Simulation summary

CIn2Ni6 (111) surface (Fm-3m, No. 225), 13.0 Å thin film
functional: HSE06
electronic DOS in a window of about ±0.2 eV centered on the Fermi energy: 0.415 states/eV per atom

Ir2Rh (001) surface (I41/amd, No. 141), 22.9 Å thin film
functional: PBEsol
electronic DOS in a window of about ±0.2 eV centered on the Fermi energy: 1.097 states/eV per atom

GePt2SrZn (100) surface (I-4m2, No. 119), 10.8 Å thin film
functional: r2SCAN+SOC
electronic DOS in a window of about ±0.2 eV centered on the Fermi energy: 0.447 states/eV per atom

FePt5 (10-10) surface (P-62m, No. 189), 12.4 Å thin film
functional: HSE03
electronic DOS in a window of about ±0.2 eV centered on the Fermi energy: 0.569 states/eV per atom
spin polarization P close to the Fermi level: -46.62 %
max. atomic spin moment ms: 3.811 μB

Co5GeMn6 (010) surface (Cmmm, No. 65), 12.1 Å thin film
functional: PBEsol
electronic DOS in a window of about ±0.2 eV centered on the Fermi energy: 0.882 states/eV per atom
spin polarization P close to the Fermi level: 26.98 %
max. atomic spin moment ms: 3.247 μB

Ir2PdGa3 (P4/mmm), (110) surface, 8.2 Å film
functional: r²SCAN
remark: doubtful
electronic DOS in a window of about ±0.2 eV centered on the Fermi energy: 0.498 states/eV per atom

GaLa4Zn3 (11-20) surface (R-3m, No. 166), 13.1 Å thin film
functional: r²SCAN
electronic DOS in a window of about ±0.2 eV centered on the Fermi energy: 0.895 states/eV per atom

Ta4WMo5 (P4/mmm), (110) surface, 9.0 Å film
functional: HSE06
remark: doubtful
electronic DOS in a window of about ±0.2 eV centered on the Fermi energy: 0.566 states/eV per atom

CaCoRuSi2 (I-4m2, No. 119)
functional: WC
electronic DOS in a window of about ±0.2 eV centered on the Fermi energy: 0.543 states/eV per atom

CoPt5 (110) surface (P4/mmm, No. 123), 7.7 Å thin film
functional: HSE06
electronic DOS in a window of about ±0.2 eV centered on the Fermi energy: 0.449 states/eV per atom
spin polarization P close to the Fermi level: -4.29 %
max. atomic spin moment ms: 2.541 μB

MoFe2B4 (Immm), (001) surface, 6.3 Å film
functional: PBEsol
electronic DOS in a window of about ±0.2 eV centered on the Fermi energy: 0.578 states/eV per atom
spin polarization P close to the Fermi level: -27.54 %
max. atomic spin moment ms: 1.554 μB

BaInPd (C2/m, No. 12)
functional: PBEsol
electronic DOS in a window of about ±0.2 eV centered on the Fermi energy: 0.652 states/eV per atom
shear modulus (VRH average): 15.31 GPa
E_Hill: 40.11 GPa
polycrystalline Poisson's ratio ν (Hill average): 0.310
longitudinal sound velocity vl (polycrystalline): 2.793 km s⁻¹
S-wave velocity of the polycrystalline material: 1.465 km s⁻¹

ordered Mg1.5Zn4.5Al (010) surface (Immm, No. 71), 9.5 Å thin film
functional: r²SCAN
remark: doubtful
electronic DOS in a window of about ±0.2 eV centered on the Fermi energy: 0.310 states/eV per atom

PdSe2Sn (11-20) surface (R-3m, No. 166), 5.9 Å thin film
functional: r2SCAN+SOC
electronic DOS in a window of about ±0.2 eV centered on the Fermi energy: 0.585 states/eV per atom

Pt3In2Sb (Cmcm), (010) surface, 3.5 Å film
functional: PBEsol
electronic DOS in a window of about ±0.2 eV centered on the Fermi energy: 0.374 states/eV per atom

ScGeTe, (100) film, about 10 Å thick (on the ordered crystal's own axes), with Se for the outermost Te
functional: PBEsol
remark: doubtful
electronic DOS in a window of about ±0.2 eV centered on the Fermi energy: 0.345 states/eV per atom